{"formula": "nickel dioxide (NiO₂)", "sg": "P6₃mc", "case": "+1.5% equibiaxial strain in (0001), other strain components zero", "xc": "r2SCAN+D3(BJ)", "remark": "without LO-TO splitting", "highest-frequency Γ mode without LO–TO splitting [cm^-1]": 675}
{"formula": "Zn2Sn2As3Sb", "sg": "C2", "case": "-1.6% biaxial strain in the (001) plane", "xc": "GGA-PBEsol", "remark": "without LO-TO splitting", "highest-frequency Γ mode without LO–TO splitting [cm^-1]": 240}
{"formula": "GaAuZr", "sg": "P6₃mc", "xc": "GGA-PBEsol", "remark": "without LO-TO splitting", "highest-frequency Γ mode without LO–TO splitting [cm^-1]": 217}
{"formula": "WNiSe₄", "sg": "P2/c", "xc": "r²SCAN", "remark": "without LO-TO splitting", "highest-frequency Γ mode without LO–TO splitting [cm^-1]": 257}